First-principles data

formula; case; method; remark; shift of the vacuum level by the adsorbate (relative to the adsorbate-free surface) [eV]
F-terminated monoclinic HfO₂(001) (7.6 bridging F/nm²); intact adsorbed PH3, surface concentration Γ = 0.95 nm⁻²; r2SCAN on r2SCAN+rVV10 geometries; "one of several forms of this termination; the surface is metastable, as it has a lower form"; -0.73
α-cristobalite SiO2(101) with 4.9 Si-H per nm²; reacted O2 (turned into HO2 (with H from the slab, on Si)), coverage 0.61 per nm²; r2SCAN on r2SCAN+rVV10 geometries; other products may be lower; 0.16